* Ga3Al3As2PSb3 (P31m), (10-10) surface, 12.5 Å film: PBE+D3 (remark: doubtful: it includes the strain energy of another functional's geometry) surface energy 0.6 J/m2
* θ-alumina (C2/m), (100) surface, 17.2 Å thick layer: GGA-PBE (remark: doubtful: it includes the strain energy of another functional's geometry) surface energy 0.7 J/m2; vs experiment: Al2O3 (phase not stated): mean surface energy = 0.905 J/m² (polycrystal)
* In₂AlSb₃ (P3m1), (112̄0) surface, 6.8 Å thick layer: DFT-LDA (remark: doubtful: it includes the strain energy of another functional's geometry) surface energy 0.6 J/m2
* TiVSi4 (P2/c), (001) surface, 6.1 Å film: revPBE (remark: doubtful: it includes the strain energy of another functional's geometry) surface energy 2.3 J/m2
* ordered Mg₀.₅Zn₀.₅O (R3̄m), (112̄0) surface, 7.5 Å thick layer: GGA-PBE (remark: doubtful: it includes the strain energy of another functional's geometry) surface energy 2.0 J/m2
* δ-H₄NBr, (110) surface, 11.2 Å thick layer: r²SCAN surface energy 0.2 J/m2
* MgCdZn₂O₄ (P3m1), (112̄0) surface, 5.0 Å thick layer: MACE-MPA-0 (machine-learned potential) surface energy 0.9 J/m2
* wurtzite MgTe (P63mc), (11-20) surface, 9.1 Å film: DFT-LDA (remark: doubtful: it includes the strain energy of another functional's geometry) surface energy 0.4 J/m2
* ordered Hf₀.₅Ti₀.₅O₂ (Pmma), (100) surface, 5.9 Å thick layer: GGA-PBE surface energy 0.8 J/m2
* beta-antimony tetroxide (C2/c), (001) surface, 3.9 Å thick layer: MACE-MPA-0 (machine-learned potential) surface energy 0.6 J/m2
* L11 PtCu (R-3m), (10-10) surface, 6.3 Å film: GGA-PBE surface energy 1.8 J/m2
* tellurium (Cmmm), (100) surface, 6.8 Å thick layer: r²SCAN (remark: doubtful: it includes the strain energy of another functional's geometry) surface energy 0.2 J/m2